DFT results

| Formula | Space group | System | Theory | Remark | Result | observed |
|---|---|---|---|---|---|---|
| Y$_{2}$Ag$_{7}$O$_{2}$Br$_{7}$Cl$_{2}$ | I4/mmm | - | r2SCAN with the gap of HSE06, with independent particles | - | 193 nm k value of the film 1.16; 193 nm refractive index (RI) of the film 2.22 | - |
| Nb$_{5}$C$_{4}$N | R3m | - | r²SCAN | - | magnetization M 0.0 μB per atom | - |
| WRe$_{2}$Si$_{5}$ | P4/mmm | - | r²SCAN | - | density ρ 11.02 g/cm³; cohesive energy (E$_{coh}$) 6.10 eV atom⁻¹; density of states at the Fermi level 0.122 per eV per atom | - |
| TiV$_{2}$C$_{3}$ | C2/m | - | r2SCAN with the coupling to phonons | - | Sommerfeld constant γ from r2SCAN 10.96 mJ/(mol K²) | - |
| half-Heusler TiNiPb (100) surface | - | ISPIN = 1 | r²SCAN | may be polar | surface energy per unit area 1.9 J m⁻² | - |
| Zr$_{2}$BeBN | R3m | - | GGA-PBEsol | - | atomic volume 11 Å^3/atom | - |
| Rb$_{2}$AgAsSe$_{4}$ | Fddd | - | r2SCAN+rVV10 | - | bulk modulus B 16 GPa | - |
| SrZnBiH (101) surface | P4/nmm | - | r²SCAN | - | surface energy per unit area 0.5 J m⁻² | - |
| Be$_{2}$In$_{2}$Si$_{2}$O$_{7}$ | Pc | - | HSE | - | calculated minimum direct energy gap 3.37 eV; calculated band gap including spin-orbit coupling 2.93 eV | - |
| ThRu$_{3}$B | Pm$\bar{3}$m | - | r²SCAN | - | E$_{f}$ -0.5 eV atom⁻¹ | - |
| Y$_{2}$HfO$_{5}$ | Cmcm | - | r²SCAN | - | largest principal value of the r2SCAN BTE lattice thermal conductivity tensor at 300 K 11.71 W/m-K; phonon thermal conductivity divided by linear expansion coefficient at 300 K from r2SCAN 2.41 MW/m | - |
| TlCu$_{2}$SbS$_{4}$ | C222 | - | Boltzmann equation in r2SCAN | without scattering by electrons | ratio of κ$_{L}$ in the most conductive direction to that in the least conductive at 300 K (Boltzmann transport, r²SCAN) 4.52; smallest principal value of the lattice thermal conductivity tensor at 300 K from the Boltzmann transport equation with r²SCAN 0.22 W/m-K; r²SCAN-calculated mean κ$_{ph}$ at 300 K 0.70 W/m-K | - |
| LiNd2HO3 | Immm | - | r²SCAN | - | atomic volume 12 Å^3/atom | - |
| GeSi3 | I-42d | - | Slack's formula on r2SCAN's elastic constants | - | κ$_{L}$ (Slack, 300 K) 28.1 W/m-K | Si0.75Ge0.25 (alloy, amorphous): thermal conductivity = 0.76 W/(m K) (298 K, sputtered film, out-of-plane) |
| Li5Zn2Ni3In5O15 | Cmcm | - | r²SCAN | - | atomic volume 10 Å^3/atom | - |
| Al$_4$LaNaSi$_4$ | P$\bar{3}$m1, #164 | - | GGA-PBEsol | - | modulus of elasticity in shear 32 GPa; Young's modulus E 80 GPa | - |
| Zn4Sb2Te3 | P2221 | - | G0W0 with spin-orbit coupling | - | calculated bandgap 1.7 eV | - |
| pyrite-type CdSe$_{2}$ | - | - | HSE | - | E$_{f}$ -0.4 eV atom⁻¹ | - |
| Mo5Si2As | Fmmm | - | r²SCAN | - | bulk modulus B 248 GPa | - |
| Mn$_{2}$Co$_{4}$AlSi (01$\bar{1}$8) surface | R$\bar{3}$m | - | r²SCAN | - | surface energy per unit area 2.4 J m⁻² | - |
| rock-salt BaO | Fm$\bar{3}$m | - | r²SCAN | - | density ρ 5.97 g/cm³; energy relative to competing phases -514 meV per atom; cohesive energy (E$_{coh}$) 5.19 eV atom⁻¹ | density = 6.09 g/cm³ (halite, calculated from molar volume), cohesive energy = 983 kJ/mol (298.15 K, enthalpy of atomisation at 298 K) |
| BePdSe2 | P-4m2 | (114) surface | r²SCAN | - | surface energy per unit area 0.7 J m⁻² | - |
| Ba$_{3}$Au$_{2}$Al$_{2}$O$_{5}$ | I2$_{1}$3 | - | r²SCAN | - | density ρ 6.61 g/cm³; energy relative to competing phases 79 meV per atom; cohesive energy (E$_{coh}$) 5.41 eV atom⁻¹ | - |
| SnS | P4$_{1}$2$_{1}$2 | temperature: 600, bands: hse06, doping: 19 | r2SCAN's bands fitted to HSE06's (with spin-orbit coupling) | - | band gap E$_{g}$ used in the calculation (HSE06 including spin–orbit interaction, overlap counted as negative) 1.01 eV | - |